DFT results

anatase TiO2 with 2 Al for Ti and 1 O vacancy in 8 formula units, one quasi-random cell, stress-free, space group P-1, the ideal anatase cell's axes a ≤ b
functional: r2SCAN+rVV10
remark: this method missed its lab check; the anatase cell is partly reconstructed
soft TO mode frequency for E ∥ a: 368 cm^-1
soft-mode frequency along the b axis: 87 cm^-1
soft-mode frequency along the c axis: 87 cm^-1
a-axis soft-mode contribution normalized to the a-axis ionic dielectric constant: 0.15
soft-mode dielectric strength normalised to the sum over all polar phonons (E ∥ b): 0.15
c-axis soft-mode contribution normalized to the c-axis ionic dielectric constant: 0.12

a single Cu adatom on Cu(110) under 3% of biaxial tension
functional: transition-state theory on r2SCAN+rVV10
remark: not checked against measurements
k_hop,2 per path, second-easiest direction (T = 25 °C): 5.2e-10 s⁻¹
k_hop,2 per path, second-easiest direction (T = 100 °C): 1.2e-05 s⁻¹
k_hop,2 per path, second-easiest direction (T = 250 °C): 1.2 s⁻¹
k_hop,2 per path, second-easiest direction (T = 400 °C): 680 s⁻¹

InGaZnO4 in the amorphous state, O atom (bonded to 3 In; 2.62 Å from the defect) at interstitial H (charge -1; as H on metal; nearest metals In at 1.8 Å, Zn at 2.0 Å, In at 2.2 Å, In at 2.7 Å and Zn at 2.8 Å)
functional: LAK on r2SCAN geometries
remark: such values missed their lab check; a learned potential made the glass; usually not the lowest form at this charge
¹⁷O quadrupole coupling C_Q (eQV_zz/h): 3.34 MHz

O2 adsorbed on α-cristobalite SiO2(101) with a mixed termination of 2.4 trimethylsiloxy and 2.4 OH nm⁻², non-dissociative adsorption, θ = 0.61 nm⁻²
functional: r2SCAN+rVV10
remark: one of several forms of this termination; at best metastable, as a reacted form is lower in r2SCAN+rVV10
minimum nonbonded O(ads)···H(surf) distance: 2.68 Å
largest O-O bond length change, adsorbed minus free molecule: 0.000 Å

H/Si(110) surface, H-covered everywhere but the reaction site, reaction GeH3CH3(g) → GeH2CH3* + H* (dissociative adsorption) at two bonded surface atoms (bare Si and bare Si), 1.25 nm² surface cell
functional: transition-state theory on HSE06-D3(BJ)//r2SCAN+rVV10 with a CCSD(T) cluster correction
remark: r2SCAN+rVV10 missed its lab check on barriers
log rate (base 10, s⁻¹ per free site) with the gas at 1 Torr as the initial state, at 400 °C: 1.1
log rate (base 10, s⁻¹ per free site) with the gas at 1 Torr as the initial state, at 600 °C: 1.3
log rate (base 10, s⁻¹ per free site) with the gas at 1 Torr as the initial state, at 800 °C: 1.4
log rate (base 10, s⁻¹ per free site) with the gas at 1 Torr as the initial state, at 1000 °C: 1.5
log10 of the surface reaction rate constant in s⁻¹, starting from the adsorbed state, at 400 °C: 8.7
log10 of the surface reaction rate constant in s⁻¹, starting from the adsorbed state, at 600 °C: 9.6

intermediate complex in the ligand exchange MoF6 + AlH3 → MoHF5 + AlH2F in the gas phase, singlet spin state, old bonds retained alongside the new
functional: PW6B95-D3(BJ)//ωB97X-D3(BJ)
remark: not checked against measurements
enthalpy relative to the separated reactants at 298 K: -112.2 kJ mol⁻¹

SiCl2F2* → SiClF2* + Cl* on Ni/Si-terminated NiSi(111)
functional: optB88-vdW//rev-vdW-DF2
remark: the same calculation in rev-vdW-DF2 missed its lab check
E_a from the adsorbed reactant: 0.62 eV
TS energy vs. gas-phase reactant: 0.19 eV

W in Im-3m, substitutional scandium dopant
functional: r2SCAN + defect scattering theory
remark: spin-orbit coupling would change it
Δρ_0/c in the dilute limit: 3.78 μΩ cm per at.%